indium zinc oxide (amorphous, 1 In per 2 Zn), O atom (neighbours In at 2.04 Å (which has 5 O), In at 2.10 Å (6 O), In at 2.20 Å (5 O), Zn at 2.40 Å (5 O)), defect-free quenched configuration #4, spectral broadening 1 eV, measured ZnO peak used as the energy calibration standard by r2SCAN with a full core hole (remark: such values missed their lab check; a learned potential made the glass) -> oxygen K-edge absorption peak energy (5th of 5 peaks) 545.2 eV
indium zinc oxide (amorphous, 5 In per 1 Zn), O atom (neighbours In at 2.04 Å (which has 5 O), In at 2.08 Å (5 O), In at 2.20 Å (6 O)), defect-free quenched configuration #5, spectral broadening 1 eV, measured ZnO peak used as the energy calibration standard by LAK with a full core hole on r2SCAN geometries (remark: such values missed their lab check; a learned potential made the glass) -> oxygen K-edge absorption peak energy (5th of 5 peaks) 547.0 eV
a-In–Ga–Zn–O with cation ratio In:Ga:Zn = 2:1:3, O atom (neighbours In at 2.15 Å (which has 6 O), In at 2.18 Å (6 O), In at 2.22 Å (6 O), In at 2.28 Å (5 O)), defect-free quenched configuration #3, spectral broadening 1 eV, measured ZnO peak used as the energy calibration standard by LAK with a full core hole on r2SCAN geometries (remark: such values missed their lab check; a learned potential made the glass) -> oxygen K-edge absorption peak energy (5th of 5 peaks) 544.4 eV